[MACE-MPA-0 (machine-learned potential)] potassium tetrachloroferrate(III) (KFeCl4) [P21/c, no. 14]: lowest zone-center optical phonon frequency (negative if imaginary) = 16.44 cm^-1
[PET-OMAD-S (machine-learned potential)] Pt4PdCu4 [I4/mmm]: lowest zone-center optical phonon frequency (negative if imaginary) = 69.76 cm^-1